Computed values

InGaZnO4 (amorphous), O atom (neighbours In at 2.06 Å (which has 4 O), Zn at 2.16 Å (5 O), In at 2.21 Å (6 O), In at 2.24 Å (6 O)), no defects, quench #8, broadening = 1 eV, energy calibrated to expt. ZnO peak by LAK with a full core hole on r²SCAN geometries (remark: such values missed their lab check; a learned potential made the glass) -> onset of the O K-edge absorption (where the cross-section reaches 0.25 Mb) 531.26 eV, centroid of the O K-edge absorption (over 528 to 548 eV) 538.29 eV, peak energy of the O K-edge absorption (1st of 2 peaks) 533.4 eV, peak energy of the O K-edge absorption (2nd of 2 peaks) 537.8 eV